First-principles data

Calculations on a freestanding (001)-oriented film of SnO2 in the α-PbO2 structure (Pbcn, 7 cation layers thick) (indices defined for lattice constants 4.7, 5.7, 5.2 Å, nothing adsorbed) with r2SCAN+rVV10 (remark: not checked against measurements) yield an effective coordination number in cation layer 1 (counted from the surface, mean of both faces) of 4.8, an effective coordination number in cation layer 2 (counted from the surface, mean of both faces) of 5.9, an effective coordination number in cation layer 3 (counted from the surface, mean of both faces) of 6.0 and an effective coordination number in cation layer 4 (counted from the surface, mean of both faces) of 6.0. Calculations on a free-standing (010) film of 6 cation layers cut from monoclinic (P21/c) HfO2 (with 2 × (O replaced by NH) on each face per 26 Å² cell) with r2SCAN+rVV10 (remark: not checked against measurements) yield an effective coordination number in cation layer 1 (counted from the surface, mean of both faces) of 5.6, an effective coordination number in cation layer 2 (counted from the surface, mean of both faces) of 6.7 and an effective coordination number in cation layer 3 (counted from the surface, mean of both faces) of 6.7. With r2SCAN+rVV10, we obtain for a free-standing Hf0.5Zr0.5O2 slab (parent phase: polar orthorhombic Pca21, orientation: (011), cation layers: 8) (c as the polar axis, Hf layers alternating with Zr layers, 37 Å² surface cell with 1 H⁺ bound to the negative side and 1 OH⁻ to the positive side) (remark: not checked against measurements) an effective coordination number in cation layer 1 (counted from the polarization's positive face) of 5.6, an effective coordination number in cation layer 2 (counted from the polarization's positive face) of 6.5, an effective coordination number in cation layer 3 (counted from the polarization's positive face) of 6.8, an effective coordination number in cation layer 4 (counted from the polarization's positive face) of 6.7, an effective coordination number in cation layer 5 (counted from the polarization's positive face) of 6.7 and an effective coordination number in cation layer 6 (counted from the polarization's positive face) of 6.7. With r2SCAN+rVV10, we obtain for a free-standing ZrO2 slab (parent phase: polar orthorhombic Pca21, orientation: (011), cation layers: 8) (biaxially strained by +3%, positive and negative faces capped with OH⁻ and H⁺ respectively, 1 of each per 40 Å² cell, polar axis [001]) (remark: not checked against measurements) an effective coordination number in cation layer 1 (counted from the polarization's positive face) of 5.5, an effective coordination number in cation layer 2 (counted from the polarization's positive face) of 6.4, an effective coordination number in cation layer 3 (counted from the polarization's positive face) of 6.6, an effective coordination number in cation layer 4 (counted from the polarization's positive face) of 6.4, an effective coordination number in cation layer 5 (counted from the polarization's positive face) of 6.3 and an effective coordination number in cation layer 6 (counted from the polarization's positive face) of 6.3. With r2SCAN+rVV10, we obtain for an unsupported ultrathin film of rutile-phase TiO2 (P42/mnm) consisting of 6 cation planes parallel to (100) (2×2 periodicity, peroxide formed by adding 2 O to each face per 54 Å² cell) (remark: not checked against measurements) an effective coordination number in cation layer 1 (counted from the surface, mean of both faces) of 5.6, an effective coordination number in cation layer 2 (counted from the surface, mean of both faces) of 5.8 and an effective coordination number in cation layer 3 (counted from the surface, mean of both faces) of 5.9. With r2SCAN+rVV10, we obtain for a free-standing fluorite (Fm-3m) CeO2(111) slab with 6 cation layers (unpassivated) (remark: not checked against measurements) an effective coordination number in cation layer 1 (counted from the surface, mean of both faces) of 7.0, an effective coordination number in cation layer 2 (counted from the surface, mean of both faces) of 8.0 and an effective coordination number in cation layer 3 (counted from the surface, mean of both faces) of 8.0. With r2SCAN+rVV10, we obtain for a freestanding (0001)-oriented film of wurtzite AlN (P63mc, 4 cation layers thick) (2 by 2 cell, the positive face taking up 3 F⁻ and the negative face the same number of H⁺ for every 33 Å²) (remark: not checked against measurements) an effective coordination number in cation layer 1 (counted from the polarization's positive face) of 3.8, an effective coordination number in cation layer 2 (counted from the polarization's positive face) of 4.0, an effective coordination number in cation layer 3 (counted from the polarization's positive face) of 4.0 and an effective coordination number in cation layer 4 (counted from the polarization's positive face) of 3.9. With r2SCAN+rVV10, we obtain for a free-standing (11-20) film of 8 cation layers cut from wurtzite (P63mc) ZnO (bare) (remark: not checked against measurements) an effective coordination number in cation layer 1 (counted from the surface, mean of both faces) of 3.0, an effective coordination number in cation layer 2 (counted from the surface, mean of both faces) of 4.0, an effective coordination number in cation layer 3 (counted from the surface, mean of both faces) of 4.0 and an effective coordination number in cation layer 4 (counted from the surface, mean of both faces) of 4.0. Calculations on a freestanding (10-10)-oriented film of wurtzite GaN (P63mc, 6 cation layers thick) (pristine surfaces, ε_biaxial = -2%) with r2SCAN+rVV10 (remark: not checked against measurements) yield an effective coordination number in cation layer 1 (counted from the surface, mean of both faces) of 3.4, an effective coordination number in cation layer 2 (counted from the surface, mean of both faces) of 4.0 and an effective coordination number in cation layer 3 (counted from the surface, mean of both faces) of 4.0. With r2SCAN+rVV10, we obtain for an isolated slab of 6 cation layers cut parallel to the (100) plane of β-Ga2O3 (space group C2/m) (hkl for a 12.2 × 3.0 × 5.8 Å cell, 2×1 in-plane cell, +2 HF per face per 35 Å²) (remark: not checked against measurements) an effective coordination number in cation layer 1 (counted from the surface, mean of both faces) of 4.6, an effective coordination number in cation layer 2 (counted from the surface, mean of both faces) of 4.9 and an effective coordination number in cation layer 3 (counted from the surface, mean of both faces) of 4.9. Calculations on a free-standing α-Al2O3(11-20) slab (corundum, R-3c) with 6 cation layers (hkl in the 4.8 × 4.8 × 13.0 Å cell setting, 2 NH3/36 Å² adsorbed on each face) with r2SCAN+rVV10 (remark: not checked against measurements) yield an effective coordination number in cation layer 1 (counted from the surface, mean of both faces) of 5.2, an effective coordination number in cation layer 2 (counted from the surface, mean of both faces) of 5.8 and an effective coordination number in cation layer 3 (counted from the surface, mean of both faces) of 5.8. With r2SCAN+rVV10, we obtain for an unsupported MgO(100) film (NaCl structure, Fm-3m, 8 cation layers) (pristine surfaces, ε_biaxial = +2%) (remark: not checked against measurements) an effective coordination number in cation layer 1 (counted from the surface, mean of both faces) of 5.0, an effective coordination number in cation layer 2 (counted from the surface, mean of both faces) of 6.0, an effective coordination number in cation layer 3 (counted from the surface, mean of both faces) of 6.0 and an effective coordination number in cation layer 4 (counted from the surface, mean of both faces) of 6.0.